| compound | space group | method | remark | net magnetic moment [μB per atom] |
|---|---|---|---|---|
| InPdSn | F4̄3m, cubic | r²SCAN | - | 0.0 |
| Nb₂S₄SnTl | P3̄m1, trigonal | r2SCAN+rVV10 | - | 0.0 |
| IrO₄Pt | Cmmm, orthorhombic | r²SCAN | the magnetic order is undecided | 0.0 |
| AgReO3 | F-43m | r²SCAN | - | 0.3 |
| Lu₂S₄Sr | Cmcm, orthorhombic | r2SCAN+rVV10 | - | 0.0 |
| GeN₃Sc₄ | P6₃/mmc, hexagonal | r²SCAN | - | 0.0 |
| CaZr2O4 | Cmcm | r²SCAN | - | 0.0 |
| Al₃O₆V | R3̄, rhombohedral | r2SCAN+U | - | 0.0 |